Calculated properties

When Ta-site Ti in hexagonal TaB₂ (1 out of 8) is calculated with DFT (LDA) (remark: doubtful: it includes the strain energy of another functional's geometry), the substitution energy is -1.60 eV.
When B substituting for Ga in alpha-AgGaO2 (R-3m) (1 in 7) is calculated with DFT (r2SCAN) (remark: doubtful: the result may have an error that comes from the set-up or the analysis), the doped-site bond distance d_avg, averaged over the 6 nearest neighbours is 1.980 Å.
We ran r2SCAN+SOC on a neutral vacant Nb site (next to 1 Al and 13 Nb) in Nb₈Al (Fmmm) (periodic cell with 36 atoms) and found that its density of states N(E) averaged over approximately EF ± 0.4 eV is 1.032 states/eV per atom.
When the (001) surface of Y5GeTe4 (I4/m) (9.0 Å film) is calculated with DFT (LDA), the density of states N(E) averaged over approximately EF ± 0.2 eV is 0.456 states/eV per atom.